According to optB88-vdW//rev-vdW-DF2, the elementary step Al(CH3)2Cl2* + RuCl3* → Ru(CH3)Cl3* + Al(CH3)Cl2* on Al-terminated RuAl(100) (remark: this method puts whole depositions too far uphill; a bond is so stretched that an adsorbate may be little more than its pieces) has a ΔE of reaction with adsorbates at infinite separation of -0.44 eV. At the rev-vdW-DF2 level, solid Mo(C4H6)3 (C4H6 has SMILES C=CC=C) (molecular crystal, space group P63/m, 2 formula units per primitive cell, an ordered model of a disordered crystal) (remark: this method missed its lab check on differences between like compounds) shows a zero-point contribution to ΔH_sub of -1.9 kJ/mol. According to rev-vdW-DF2, c-CH2CH2CH2CHCH/Ru(0001) (remark: this method missed its lab check on binding energies) has a harmonic Gibbs free energy of adsorption at 10 Pa and 200 °C of -0.25 eV, a harmonic Gibbs free energy of adsorption at 10 Pa and 300 °C of 0.03 eV and a harmonic Gibbs free energy of adsorption at 10 Pa and 400 °C of 0.30 eV. According to r2SCAN+rVV10//rev-vdW-DF2, the reaction Ta(N(CH3)2)(NH3)* → Ta(NH3)* + N(CH3)2* on N-terminated ε-TaN(10-11) (remark: the same calculation in rev-vdW-DF2 missed its lab check) has a forward barrier Ea,fwd, referenced to the adsorbed reactant of 0.94 eV. According to ωB97M-V//ωB97X-D3(BJ), the gas-phase dissociation AlMe3(NH3) → AlMe2(NH3) + CH3 (remark: not checked against measurements) has a D_0 of 3.80 eV. According to LAK on r2SCAN geometries, an O atom (bonded to 1 In and 2 Ga at 1.84 to 2.24 Å) in amorphous indium gallium zinc oxide with an atomic ratio of In:Ga:Zn = 1:2:1 (defect-free, quenched sample 3) (remark: such values missed their lab check; a learned potential made the glass) has a ¹⁷O C_Q of 5.12 MHz. According to B2GP-PLYP-D3(BJ)//ωB97X-D3(BJ), the Rh(CO)2⁻ + Cl dissociation channel of electron attachment to an isolated RhCl(CO)2 molecule (remark: not checked against measurements) has a thermochemical threshold at 0 K of 1.12 eV. At the r²SCAN level, a Ga atom (bonded to 4 O; 3.26 Å from the defect) at interstitial H (charge -1; as a hydroxyl; nearest metals Zn at 2.4 Å, Zn at 2.5 Å, Zn at 2.7 Å, In at 3.2 Å and Ga at 3.3 Å) in reduced-density amorphous InGaZnO4 (ρ = 5.53 g cm⁻³) (remark: such values missed their lab check; a learned potential made the glass; it may ionize in a larger cell; metals trap two of the electrons, and in HSE06 such forms are almost never as stable as charge +1; includes a lasting rearrangement of the glass) shows a ⁷¹Ga quadrupole coupling constant (C_Q) of -18.4 MHz and an EFG asymmetry parameter η of 0.61. According to optB88-vdW//rev-vdW-DF2, SiCl2CH3 adsorbed on Mo(110) (remark: the same calculation in rev-vdW-DF2 missed its lab check; some starts fell apart, so it may be short-lived) has an E_f (vs. CH4(g), SiH4(g), HCl(g), H2(g)) of -3.50 eV. According to RPBE on r2SCAN geometries, Ni migration by the interstitial mechanism in TiC in Fm-3m (remark: not checked against measurements) has a migration barrier in all three dimensions of 1.42 eV and a transition-state solution energy of Ni, highest saddle, vs. elemental bulk Ni of 6.32 eV. According to GGA-PBEsol, C replacing O in the TiN(001) / a-Al2O3 / TiN(001) stack (2.1 Å from the electrode's outer plane at interface 1, at a site bonded to 3 Al + 1 Ti, 8.6×10¹³ per cm²) (remark: one site in one model; includes a wider rearrangement of the stack; not checked against measurements) has a formation energy E_form at the metal electrode's Fermi level (chemical potentials from graphite and the O2 molecule) of 6.50 eV. At the HSE level, nitrogen vacancy near the interface of (1-100)-oriented GaN with SiO2 (0.6 Å into the GaN from interface 2, at a site bonded to 3 Ga + 1 Si) (remark: one site in one model; the defect moves or rebonds away from this site; this method missed its lab check) shows an A_iso(69Ga) of the atom with the highest spin population, q = +2 of 4173.3 MHz. According to r²SCAN, a W interstitial (W_i) in HfSiO4 in I4_1/amd, #141 (remark: the spin is unsure; a lower state may be missing) has a number of unpaired spins in charge state -1 of 1, a number of unpaired spins in charge state -2 of 0.0, a number of unpaired spins in charge state -4 of 0.0, an on-site magnetic moment of W in the +5 charge state, integrated over the PAW sphere of 0.78 μB, an on-site magnetic moment of W in the +3 charge state, integrated over the PAW sphere of 2.25 μB and an on-site magnetic moment of W in the +2 charge state, integrated over the PAW sphere of 1.62 μB. At the rev-vdW-DF2 level, SiClOC(CH3)(CHC(CH3)(O)) adsorbed on Sc/Si-terminated ScSi(010) (axes c < a < b) (remark: this method missed its lab check; the program warned about an electronic state) shows a formation energy, gas references CH4, H2O, SiH4, HCl and H2 of 0.67 eV. At the scalar-relativistic PBE0 level, an isolated pair of neutral Li and Zn atoms (lowest electronic state found, relative to the separate atoms) (remark: not checked against measurements) shows an interaction potential at an internuclear distance of 0.7 Å of 72.43 eV, an interaction potential at an internuclear distance of 0.8 Å of 44.65 eV, an interaction potential at an internuclear distance of 0.9 Å of 28.67 eV, an interaction potential at an internuclear distance of 1 Å of 19.26 eV, an interaction potential at an internuclear distance of 1.1 Å of 13.47 eV and an interaction potential at an internuclear distance of 1.2 Å of 9.700 eV. According to ωB97M-V//ωB97X-D3(BJ), electron-impact ion-pair formation from gas-phase CHFClBr giving CHFCl⁺ and Br⁻ (remark: not checked against measurements) has a thermochemical threshold at 0 K of 7.80 eV.